Crystal; Space group; Theory; Result
CaAg5Zn2; Immm; r²SCAN; "plasma frequency 5.47 eV; rms Fermi velocity 8.01 ×10⁵ m/s; resistivity times mean free path 14.1 ×10⁻¹⁶ Ω m²; lowest plasma frequency 5.33 eV; highest plasma frequency 5.73 eV; resistivity times mean free path along best axis 13.5 ×10⁻¹⁶ Ω m²"
Zn2AuSc; F-43m; r²SCAN; "plasma frequency 5.46 eV; rms Fermi velocity 7.09 ×10⁵ m/s; resistivity times mean free path 12.3 ×10⁻¹⁶ Ω m²"
Rh4MgLa2Sb3; P-4m2; r²SCAN; "plasma frequency 2.82 eV; rms Fermi velocity 3.53 ×10⁵ m/s; resistivity times mean free path 24.4 ×10⁻¹⁶ Ω m²; lowest plasma frequency 1.87 eV; highest plasma frequency 3.19 eV; resistivity times mean free path along best axis 19.1 ×10⁻¹⁶ Ω m²"
Ba2Pd6SnAs; R-3m; r²SCAN; "plasma frequency 3.01 eV; rms Fermi velocity 4.36 ×10⁵ m/s; resistivity times mean free path 25.5 ×10⁻¹⁶ Ω m²; lowest plasma frequency 2.37 eV; highest plasma frequency 3.28 eV; resistivity times mean free path along best axis 22.4 ×10⁻¹⁶ Ω m²"